DD-r²SCAN run on w-aluminium nitride, Al_i, net spin 0 μB at charge +3 and 1 μB at charge +2, in a metastable form at charge +2 (remark: one charge is never the lowest (negative U); one vibration describes it poorly; such values missed their lab check) finished: Huang–Rhys S of the final charge state +3 after a vertical transition at the geometry of charge state +2 = 46, accepting-mode phonon energy ħΩ for charge state +3, along the +3/+2 configuration coordinate = 36 meV, accepting-mode phonon energy ħΩ for charge state +2, along the +3/+2 configuration coordinate = 31 meV, emission linewidth at 0 K for hole capture by the +2 charge state = 0.47 eV
DFT-HSE06 run on wurtzite zinc monoxide (space group P6_3mc, No. 186), v_O–Cu_Zn, net spin 0 μB at charge +1 and 1 μB at charge 0 (remark: a lower electronic state was found; one charge is never the lowest (negative U); one vibration describes it poorly; such values missed their lab check) finished: Huang–Rhys S of the final charge state +1 after a vertical transition at the geometry of charge state 0 = 160, accepting-mode phonon energy ħΩ for charge state +1, along the +1/0 configuration coordinate = 13 meV, accepting-mode phonon energy ħΩ for charge state 0, along the +1/0 configuration coordinate = 20 meV
HISS run on zinc-blende GaAs (space group F-43m), S on As's site next to a vacancy of As, net spin 0 μB at charge +2 and 1 μB at charge +1 (remark: one charge is never the lowest (negative U); the pair isn't bound at some charges; one vibration describes it poorly; such values missed their lab check) finished: Huang–Rhys S of the final charge state +2 after a vertical transition at the geometry of charge state +1 = 59, accepting-mode phonon energy ħΩ for charge state +2, along the +2/+1 configuration coordinate = 10 meV, Huang–Rhys S of the final charge state +1 after a vertical transition at the geometry of charge state +2 = 38, accepting-mode phonon energy ħΩ for charge state +1, along the +2/+1 configuration coordinate = 16 meV, emission FWHM at 0 K for electron capture in charge state +2 = 0.07 eV, emission linewidth at 0 K for hole capture by the +1 charge state = 0.13 eV
DD-r²SCAN run on monoclinic hafnium(IV) oxide (space group P2_1/c, No. 14), H_i–Si_Hf, net spin 1 μB at charge 0 and 0 μB at charge -1 (remark: one charge is never the lowest (negative U); one vibration describes it poorly; such values missed their lab check) finished: Huang–Rhys S of the final charge state 0 after a vertical transition at the geometry of charge state -1 = 18, accepting-mode phonon energy ħΩ for charge state 0, along the 0/-1 configuration coordinate = 140 meV, Huang–Rhys S of the final charge state -1 after a vertical transition at the geometry of charge state 0 = 48, accepting-mode phonon energy ħΩ for charge state -1, along the 0/-1 configuration coordinate = 59 meV, emission FWHM at 0 K for electron capture in charge state 0 = 0.59 eV
DD-r²SCAN run on HfZrO4 (hafnium zirconate) (space group Pc, No. 7), v_O–Mg_Hf, on the O site with 2 Hf + 1 Zr neighbours at a mean 2.11 Å, net spin 0 μB at charge +2 and 1 μB at charge +1 (remark: one charge is never the lowest (negative U); one vibration describes it poorly; from an extrapolated curve; such values missed their lab check) finished: Huang–Rhys S of the final charge state +2 after a vertical transition at the geometry of charge state +1 = 43, Huang–Rhys S of the final charge state +1 after a vertical transition at the geometry of charge state +2 = 150
DFT-HSE06 run on InGaZnO4 (indium gallium zinc oxide) (space group P2/m, No. 10), F_i–Si_Ga, with its cations ordered, net spin 1 μB at charge +1 and 0 μB at charge 0, in a metastable form at charge 0 (remark: the same atoms are lower as another defect; one vibration describes it poorly; from an extrapolated curve; such values missed their lab check) finished: Huang–Rhys S of the final charge state +1 after a vertical transition at the geometry of charge state 0 = 49
DFT-HSE06 run on fluorite calcium difluoride, v_Ca, net spin 1 μB at charge -1 and 0 μB at charge -2 (remark: one vibration describes it poorly; such values missed their lab check) finished: Huang–Rhys S of the final charge state -1 after a vertical transition at the geometry of charge state -2 = 30, accepting-mode phonon energy ħΩ for charge state -1, along the -1/-2 configuration coordinate = 43 meV, Huang–Rhys S of the final charge state -2 after a vertical transition at the geometry of charge state -1 = 110, accepting-mode phonon energy ħΩ for charge state -2, along the -1/-2 configuration coordinate = 32 meV, emission FWHM at 0 K for electron capture in charge state -1 = 0.98 eV
DFT-HSE06 run on alpha-aluminum(III) oxide (space group R-3c, No. 167), H_i–Zn_Al, net spin 2 μB at charge +2 and 1 μB at charge +1 (remark: it has rearranged away from the named sites; one vibration describes it poorly; from an extrapolated curve; such values missed their lab check) finished: Huang–Rhys S of the final charge state +2 after a vertical transition at the geometry of charge state +1 = 50
DFT-HSE06 run on monoclinic zirconium(IV) oxide (space group P2_1/c, No. 14), Ir_Zr, net spin 0 μB at charge -1 and 1 μB at charge -2 (remark: a lower electronic state was found; one charge is never the lowest (negative U); one vibration describes it poorly; such values missed their lab check) finished: Huang–Rhys S of the final charge state -1 after a vertical transition at the geometry of charge state -2 = 110, accepting-mode phonon energy ħΩ for charge state -1, along the -1/-2 configuration coordinate = 26 meV, accepting-mode phonon energy ħΩ for charge state -2, along the -1/-2 configuration coordinate = 17 meV
DFT-r2SCAN run on hexagonal La2O3 (space group P-3m1), Cr on La's site, net spin 3 μB at charge 0 and 4 μB at charge -1 (remark: one vibration describes it poorly; such values missed their lab check) finished: Huang–Rhys S of the final charge state 0 after a vertical transition at the geometry of charge state -1 = 42, accepting-mode phonon energy ħΩ for charge state 0, along the 0/-1 configuration coordinate = 35 meV, Huang–Rhys S of the final charge state -1 after a vertical transition at the geometry of charge state 0 = 58, accepting-mode phonon energy ħΩ for charge state -1, along the 0/-1 configuration coordinate = 24 meV